Computed values

1. gaseous tris(dimethylamido)bismuth (Bi(NMe2)3), Bi atom (bonded to 3 N), molecule in isolation: r2SCAN ΔSCF on r2SCAN+rVV10 geometries (remark: its lab check passed, but lacked some of these elements) core-level Bi 4f7/2 binding-energy shift (relative to Bi bonded to 3 C in gaseous BiMe3) 0.36 eV, initial-state part of the Bi 4f7/2 shift (relative to Bi bonded to 3 C in gaseous BiMe3) 0.62 eV, final-state (screening) part of the Bi 4f7/2 shift (relative to Bi bonded to 3 C in gaseous BiMe3) -0.26 eV